Calculated properties

compound	space group	system	method	result
Ta₂Ir₅RuGe₄	I4/mmm, No. 139	+0.8% isotropic strain within the (001) plane	r²SCAN	out-of-plane strain ε⊥ for the (001) orientation -0.685 %
Ag₄In₃	I4/mmm, No. 139	pressure: 10 GPa	r²SCAN	volumetric change -9.771 %
Ga7P2Bi2Sb3	R3m	-	GGA-PBEsol	cell volume per atom 26.9 Å³ per atom
Li₂AlGaTe₄	Pc, No. 7	-	GGA-PBEsol	calculated minimum direct band gap 1.816 eV